First-principles data

RhPd5 (Cmmm) | DFT (r2SCAN) | ΔH$_f$: 0.04 eV/atom
GaPt$_5$Sc$_2$ (Pbam, #55) | DFT (r2SCAN) | ΔH$_f$: -1.11 eV/atom
Ag3MnBr6Cl2 (C2/m) | r²SCAN+U+rVV10 | ΔH$_f$: -0.56 eV/atom
Cu3Mn4S8 (Cm) | DFT (r2SCAN) | ΔH$_f$: -0.70 eV/atom
GaK$_6$As$_3$ (P2$_1$/m, #11) | r²SCAN+rVV10 | ΔH$_f$: -0.58 eV/atom
C$_{18}$H$_{16}$O$_4$ (P$\bar{1}$, #2) | r²SCAN+rVV10 | ΔH$_f$: -0.21 eV/atom
Cd$_2$KCsSb$_2$ (P$\bar{3}$m1, #164) | r²SCAN+rVV10 | ΔH$_f$: -0.51 eV/atom
Au$_2$PdMg$_8$ (Immm, #71) | DFT (r2SCAN) | ΔH$_f$: -0.42 eV/atom
Zr(C$_2$O$_4$)(OH)$_2$ (C2/c, #15) | DFT (r2SCAN) | ΔH$_f$: -1.85 eV/atom
Li4MnSc3S8 (R-3m) | DFT (r2SCAN) | ΔH$_f$: -1.79 eV/atom
AlMnZr$_2$ (P4/mmm, #123) | DFT (r2SCAN) | ΔH$_f$: -0.26 eV/atom
La$_2$SrTeO$_7$ (P2$_1$/c, #14) | DFT (r2SCAN) | ΔH$_f$: -2.85 eV/atom